{"formula": "CH8N4O4S", "sg": "P-1", "xc": "r2SCAN+rVV10", "nearest neighbours (H–N) [Å]": 1.01, "nearest neighbours (C–N) [Å]": 1.32, "nearest neighbours (O–S) [Å]": 1.47}
{"formula": "Sr2Pt3AuSi4", "sg": "P-4m2", "xc": "r2SCAN", "interband ε2 (0.5 eV)": 69, "interband ε2 (0.75 eV)": 51, "interband ε2 (1 eV)": 39, "interband ε2 (1.25 eV)": 25, "interband ε2 (1.5 eV)": 19, "interband ε2 (2 eV)": 11}